Calculated properties

PBE predicts that a neutral B interstitial in RuNi (R-3m) (32-atom cell) has a D(E) averaged from about 0.4 eV below to about 0.4 eV above E_F of 1.330 states/eV per atom.